Task: estimate the PBEsol result for the Σ9 (221)[1-10] symmetric tilt grain boundary in fluorite CoSi2 with C at the Si site (boundary loaded with 0.79 solute atoms per nm²) (remark: not checked against measurements).
Answer: segregation energy relative to the equivalent site in bulk CoSi2 (negative if bound), most stable site -1.20 eV